DFT results

Sn6Te3Se2 (space group C2/m)
functional: DFT (r2SCAN)
remark: doubtful: the cell and its end members may not have kept one structure
mixing enthalpy with respect to C2/m Sn6Se5 and C2/m Sn6Te5: -8.691 meV per atom